Simulation summary

formula	space group	case	theory	total-energy difference E − E_I-43d [meV atom⁻¹]
beta-Ge3N4	P63/m	started as P63	PBE+D3(BJ)	-39.40
β-Si3N4	P63/m	-	non-SCC DFTB (tight binding)	-18.68